DFT results

Q: What does LDA+U give for a Br atom occupying an O lattice site (site 3 of 5) in triclinic K2MgH4Cr2O10 in P-1, triclinic (1 out of 20)?
A: The total spin moment per cell is 0.999 Bohr magnetons and the largest local spin magnetic moment μ_spin is 0.959 Bohr magnetons.

Task: estimate the r2SCAN+rVV10 result for a neutral Fe vacancy in FePO4 in P-1 (36-atom cell) (remark: doubtful: the run may have ended in a false, metastable or unconverged electronic or spin state).
Answer: total spin moment per cell 4 Bohr magnetons